r2SCAN+rVV10 run on Hf₀.₅Zr₀.₅O₂ in the polar orthorhombic Pca2_1 structure with Y replacing 12.5% and Ti replacing 6.25% of the cations, charge-balanced by vacancies on 3.12% of the O sites, no applied stress, one SQS realization with cell contents Hf₁₃Zr₁₃Y₄Ti₂O₆₂ finished: mean Born effective charge of Y = 4.02 e, mean Born effective charge of Hf = 5.22 e, mean Born effective charge of Zr = 5.27 e, mean Born effective charge of Ti = 4.86 e, mean Born effective charge of O = -2.62 e